ZrTaC [#160], at the lattice parameters of TiTaC | PBEsol | mean distance to the nearest neighbour: 2.137 Å | mean distance from the Zr site to its 3 nearest neighbours: 2.202 Å
wurtzite MgO [P63mc], +3% biaxial strain in the (11-20) plane, other dimensions held | PBEsol | mean distance to the nearest neighbour: 2.011 Å | shortest distance from O to its first shell of neighbours: 2.011 Å | longest distance from O to its first shell of neighbours: 2.024 Å
Ga3AlPSb3 [P3m1], on the lattice of Ga3AlAsSb3 | PBE | mean distance to the nearest neighbour: 2.597 Å | mean distance from the P site to its 4 nearest neighbours: 2.542 Å
Hf₂GeNbO₈ [#25], at the lattice parameters of Hf₂ZrNbO₈ | PBEsol | mean distance to the nearest neighbour: 2.009 Å | mean distance from the Ge site to its 4 nearest neighbours: 2.013 Å
BaSrHf2O6 [Cmmm], +1.5% uniaxial strain along [100], other dimensions held | PBEsol | mean distance to the nearest neighbour: 2.221 Å | shortest distance from Ba to its first shell of neighbours: 2.801 Å | longest distance from Ba to its first shell of neighbours: 3.115 Å
LiScO2 [P3m1], on the lattice of LiAlO2 | PBE | mean distance to the nearest neighbour: 1.850 Å | mean distance from the Sc site to its 4 nearest neighbours: 1.914 Å
Pb₂SrHfO₆ [#225], at the lattice parameters of Pb₂SrIrO₆ | PBEsol | mean distance to the nearest neighbour: 2.213 Å | mean distance from the Hf site to its 6 nearest neighbours: 1.992 Å
TiSF₂ [#123], at the lattice parameters of HfSF₂ | r²SCAN | mean distance to the nearest neighbour: 2.155 Å | mean distance from the Ti site to its 4 nearest neighbours: 2.067 Å
TaNb3O8 [Cmmm], +5.4% shear strain between [010] and [100] | r²SCAN | mean distance to the nearest neighbour: 2.002 Å | shortest distance from Nb to its first shell of neighbours: 1.948 Å | longest distance from Nb to its first shell of neighbours: 2.177 Å
SnHfS₂Se₂, atomically thin sheet | PBE | mean distance to the nearest neighbour: 2.590 Å | height between the outermost atoms: 3.086 Å | lattice constant a: 3.721 Å | lattice constant b: 6.606 Å | mean distance from the Hf site to its 6 nearest neighbours: 2.641 Å
ordered Co₂Ge₀.₅Si₀.₅ [#12], at the lattice parameters of Pt₄GeSi | PBEsol | mean distance to the nearest neighbour: 2.432 Å | mean distance from the Co site to its 10 nearest neighbours: 2.727 Å
BaSrZr₂O₆ [#38], +1% axial strain along [001] at fixed cross-section | PBEsol | mean distance to the nearest neighbour: 2.206 Å | shortest distance from Sr to its first shell of neighbours: 2.653 Å | longest distance from Sr to its first shell of neighbours: 3.300 Å
VAg₃ [#221], +1% axial strain along [111] at fixed cross-section | PBE | mean distance to the nearest neighbour: 2.923 Å | shortest distance from Ag to its first shell of neighbours: 2.923 Å | longest distance from Ag to its first shell of neighbours: 2.943 Å
fcc YH₃, ε_biax = +2.4% in the (001) plane, all other strains zero | PBEsol | mean distance to the nearest neighbour: 2.244 Å | shortest distance from H to its first shell of neighbours: 2.244 Å | longest distance from H to its first shell of neighbours: 2.244 Å
Ta₅N₆ [#193], +1% axial strain along [112̄0] at fixed cross-section | PBE | mean distance to the nearest neighbour: 2.158 Å | shortest distance from N to its first shell of neighbours: 2.142 Å | longest distance from N to its first shell of neighbours: 2.214 Å
ordered Sn₀.₅Si₀.₅C [#115], at the lattice parameters of GeSiC₂ | PBE | mean distance to the nearest neighbour: 1.896 Å | mean distance from the Sn site to its 4 nearest neighbours: 2.060 Å
MnC₂N₂S₂, atomically thin sheet, at the lattice parameters of CoC₂N₂S₂ | LDA | mean distance to the nearest neighbour: 1.405 Å | height between the outermost atoms: 2.837 Å | mean distance from the Mn site to its 2 nearest neighbours: 1.830 Å
In2Ga2P3As [Pmm2], +2% uniaxial strain along [100], other dimensions held | PBEsol | mean distance to the nearest neighbour: 2.442 Å | shortest distance from Ga to its first shell of neighbours: 2.382 Å | longest distance from Ga to its first shell of neighbours: 2.476 Å
Fe₃CoNi [#42], ε_biax = -3.6% in the (100) plane, all other strains zero | PBEsol | mean distance to the nearest neighbour: 2.352 Å | shortest distance from Co to its first shell of neighbours: 2.358 Å | longest distance from Co to its first shell of neighbours: 2.368 Å
Hf₃Co₃GeSi₂ [#174], +6.75% shear deformation between [112̄0] and [0001] | PBEsol | mean distance to the nearest neighbour: 2.457 Å | shortest distance from Co to its first shell of neighbours: 2.355 Å | longest distance from Co to its first shell of neighbours: 3.159 Å
Sr₂HfRuO₆ [#87], at the lattice parameters of Sr₂TiRuO₆ | PBEsol | mean distance to the nearest neighbour: 2.050 Å | mean distance from the Hf site to its 6 nearest neighbours: 2.004 Å
Zr₂NbN₃ [#71], ε_biax = +2.4% in the (001) plane, all other strains zero | PBE | mean distance to the nearest neighbour: 2.290 Å | shortest distance from Nb to its first shell of neighbours: 2.303 Å | longest distance from Nb to its first shell of neighbours: 2.320 Å
Mo₃VS₈ [#44], +1.5% axial strain along [001] at fixed cross-section | PBE+D3(BJ) | mean distance to the nearest neighbour: 2.378 Å | shortest distance from S to its first shell of neighbours: 2.340 Å | longest distance from S to its first shell of neighbours: 2.411 Å
VPBr, sheet, -1% biaxial strain in its plane | PBEsol | mean distance to the nearest neighbour: 2.407 Å | height between the outermost atoms: 3.142 Å | shortest distance from P to its first shell of neighbours: 2.330 Å | longest distance from P to its first shell of neighbours: 2.330 Å